{"compound": "hexagonal Al3ScC3", "space_group": "P63/mmc, #194", "system": "temperature: 300, doping: 20", "method": "r2SCAN's bands with HSE06's correction to the gap (without spin-orbit coupling)", "calculated bandgap used in the calculation (negative if the bands overlap) [eV]": 0.74}